Simulation summary

According to PBE0-D3(BJ)//ωB97X-D3(BJ), gaseous Rh(CH3O)F5 (remark: spin-contaminated; a ground state's spin is unsure) has an energy of the quartet relative to the doublet of -4.7 kJ/mol.